First-principles data

(101)-oriented alpha-cristobalite SiO2 with 4.9 surface NH2 sites per nm², band of the C-H stretch of CH2 bonded to C and N (the lower in wavenumber of 2 such; 5 modes per cell) at the reacting site after the step N-H* + Hf(NEtMe)4 → N-Hf(NEtMe)3* + HNEtMe, 1.6 nm² cell
functional: DFT (PBEsol)
remark: not checked against measurements; one of several forms of this termination; the product may have lower forms; rough, from few k-points
absolute IR intensity A per cell (E ∥ surface, both directions summed): 320 km/mol